Simulation summary

Formula & System & Method & Remark & Result \\
\hline
thermal atomic layer deposition of Ni on Ni(111) using Ni(iPr-dad)2 followed by CH3CH2OH & doses: 10 Pa for 2 s then 100 Pa for 10 s, with 5 s purges, iPr-dad: 1,4-diisopropyl-1,4-diazabutadiene & a mean-field microkinetic model on RPBE//rev-vdW-DF2 (worse than guessing on published processes) & this model missed its lab check; the model has no sink for the precursor's carbon, so any that stays limits growth; no growth of Ni; that may be false, as this functional puts deposition too far uphill & net growth per cycle of nickel at a deposition temperature of 100 °C 0.00 atoms/nm²; net growth per cycle of nickel at a deposition temperature of 200 °C 0.00 atoms/nm²; net growth per cycle of nickel at a deposition temperature of 300 °C 0.00 atoms/nm²; net growth per cycle of nickel at a deposition temperature of 400 °C 0.00 atoms/nm² \\
thermal ALD of NiSi on Ni/Si-terminated NiSi(010) (axes b < a < c) from NiCp(NO), then SiCl4, then H2 & doses: 10 Pa for 2 s then 100 Pa for 10 s then 100 Pa for 10 s, with 5 s purges & a mean-field microkinetic model on RPBE//rev-vdW-DF2 (worse than guessing on published processes) & this model missed its lab check; growth from the precursor alone may be false; the model has no sink for the precursor's carbon, so any that stays limits growth; saturation is unsure, as dense layers rebuild the surface; no growth of NiSi, with solid SiO2 favoured; that may be false, as this functional puts deposition too far uphill & net growth per cycle of nickel at a deposition temperature of 200 °C 0.00 atoms/nm²; net growth per cycle of silicon at a deposition temperature of 200 °C 0.00 atoms/nm²; net growth per cycle of nickel at a deposition temperature of 300 °C 0.012 atoms/nm²; net growth per cycle of silicon at a deposition temperature of 300 °C 0.00 atoms/nm² \\